Computed values

SbNi₈CuSn₂ (P3m1) by HSE06 -> computed E_g 0.00 eV
HfFeAl₅ (P4/mmm), -3.6% biaxial strain in the (110) plane, other dimensions held by r2SCAN (remark: doubtful) -> total energy per atom referenced to zero strain 42.95 meV per atom
Na2CdSiSe4 (I-42m) by WC -> computed minimum direct energy gap 1.554 eV
Mo₃Au (Pm3̄n) by AM05 -> formation energy from the elements 0.13 eV atom⁻¹